Compound; System; Functional; Remark; Ir 4f7/2 XPS peak position on a Fermi-referenced binding-energy scale calibrated with one measured line [eV]; ΔEB(Ir 4f7/2) relative to the substrate line [eV]; Ir 4f7/2 initial-state shift vs. the substrate line [eV]; Final-state contribution to the Ir 4f7/2 core-level shift relative to the substrate peak [eV]
uncovered (111) face of iridium; "surface Ir atom (bonded to 9 Ir, and to C of the adsorbate; 0.2 Å above the adsorbate-free surface's top heavy atom; one of 2 alike) beside intact adsorbed W(CO)6, coverage 0.98 × 10¹⁴ cm⁻²"; r2SCAN ΔSCF on r2SCAN+rVV10 geometries; "its lab check passed, but had no case like this; at best metastable, as a reacted form is lower"; 60.66; -0.15; -0.34; 0.19